compound & space group & case & functional & remark & E$_{surf}$ [J m⁻²] \\
\hline
ZnTe$_2$ (zinc telluride) & #205 & (100) surface plane & r2SCAN+rVV10 & - & 0.32 \\
LuOF(111) surface & #216 & - & r2SCAN & may be polar & 1.25 \\
intermetallic Fe$_7$Sn(211) surface & #229 & - & r2SCAN & - & 1.95 \\
RuN$_3$F$_2$(20$\bar{3}$) surface & #12 & - & r2SCAN+rVV10 & - & 0.12 \\
LiCuO (lithium copper oxide) & #139 & (210) surface plane & r2SCAN & - & 0.63 \\
TaNbGeSi$_3$(110) surface & #99 & - & r2SCAN & - & 1.99 \\
Ag2Mg7Cd4I18Br6 & P312 & (11-20) surface & r2SCAN+rVV10 & - & 0.30 \\
Ir$_3$In$_3$Ge$_4$ (iridium indium germanide) & #229 & (100) surface plane & r2SCAN & - & 1.20 \\
BaBe$_8$As$_2$P$_4$(103) surface & #71 & - & r2SCAN+rVV10 & - & 0.76 \\
Y$_2$Ni$_2$O$_7$ (yttrium nickel oxide) & #227 & (211) surface plane, spin polarisation off & r2SCAN & - & 1.66 \\
ordered Sb$_2$Te$_{1.5}$Se$_{1.5}$(10$\bar{1}$7) surface & #160 & - & r2SCAN+rVV10 & - & 0.41 \\
NaTiS$_2$ (sodium titanium sulfide) & #194 & (20$\bar{2}$1) surface plane & r2SCAN & - & 0.54 \\
Hf3Ag & Pm-3m & (311) surface & r2SCAN & - & 1.91 \\
LaPd2Hg3 & P6/mmm & (11-21) surface & r2SCAN & perhaps lowered by a distortion & 0.56 \\
NF$_3$(01$\bar{2}$) surface & #2 & - & r2SCAN+rVV10 & - & 0.09 \\
NaCaTi$_2$W$_2$Co$_4$GeAs$_5$(001) surface & #6 & spin polarisation off & r2SCAN & may be polar & 0.98 \\
Y$_2$SbTe$_4$(0001) surface & #166 & - & r2SCAN+rVV10 & - & 0.12 \\
intermetallic Li$_3$Al(110) surface & #221 & - & r2SCAN & - & 0.52 \\
CsGe$_2$Cl$_5$(310) surface & #31 & - & r2SCAN+rVV10 & - & 0.17 \\
Ta$_8$O (tantalum oxide) & #139 & (001) surface plane & r2SCAN & - & 2.88 \\
CsGa$_3$Sb$_4$ (cesium gallium antimonide) & #21 & (010) surface plane & r2SCAN+rVV10 & - & 0.27 \\
zircon-type ScPO$_4$(310) surface & #141 & - & r2SCAN & - & 0.92 \\
Cs$_8$Rb$_9$O$_4$ (cesium rubidium oxide) & #147 & (01$\bar{1}$3) surface plane & r2SCAN+rVV10 & - & 0.14 \\
ordered PtSe$_{0.25}$S$_{0.75}$(111) surface & #111 & - & r2SCAN & - & 0.88 \\